Sr2MnI6 (P-31m) | rVV10 (remark: doubtful) | hole mass (harmonic mean over directions): 1.102 m_e
MgCdZn2Se4 (I-42m) | r²SCAN | hole mass (harmonic mean over directions): 0.351 m_e
sodium digermanate (C2/m) | LDA+U (remark: doubtful) | hole mass (harmonic mean over directions): 2.540 m_e
PbSi7C8 (P-4m2) | PBEsol (remark: doubtful) | hole mass (harmonic mean over directions): 0.803 m_e
Cs4TeSe (P4/mmm) | r²SCAN (remark: doubtful) | hole mass (harmonic mean over directions): 2.218 m_e
Ba2HFCl2 (P-4m2) | vdW-DF2 (remark: doubtful) | hole mass (harmonic mean over directions): 4.285 m_e
Na2TlBiI3Br3 (P1) | PBEsol | hole mass (harmonic mean over directions): 0.808 m_e | shear modulus (Hill average): 4.12 GPa | Young's modulus (Hill average): 11.26 GPa | highest zone-centre vibration of the computed cell: 157.1 cm⁻¹ | energy of mixing from Na2TlBiI6 and Na2TlBiBr6 in the R3 structure: 10.58 meV/atom | Poisson's ratio (Hill average): 0.365
B4NP3 (P3m1) | PBEsol | hole mass (harmonic mean over directions): 0.349 m_e | shear modulus (Hill average): 140.3 GPa | Young's modulus (Hill average): 337.7 GPa | elastic constant C11: 369.4 GPa | elastic constant C12: 125.7 GPa
SnPtO4 (P2/m) | PBEsol | hole mass (harmonic mean over directions): 1.930 m_e | shear modulus (Hill average): 89.81 GPa | Young's modulus (Hill average): 233.4 GPa | Poisson's ratio (Hill average): 0.299 | longitudinal speed of sound in a polycrystal: 5.866 km/s
Zn2Si2P2SbAs (P1) | PBEsol | hole mass (harmonic mean over directions): 0.182 m_e | shear modulus (Hill average): 45.20 GPa | Young's modulus (Hill average): 113.4 GPa | highest zone-centre vibration of the computed cell: 463.4 cm⁻¹ | energy of mixing from ZnSiPAs and ZnSiPSb in the Cc structure: 12.11 meV/atom | Poisson's ratio (Hill average): 0.254
CsScCdCl6 (P312) | HSE06 (remark: doubtful) | hole mass (harmonic mean over directions): 7.803 m_e
Sr3VBiO8 (R3m) | r²SCAN (remark: doubtful) | hole mass (harmonic mean over directions): 4.874 m_e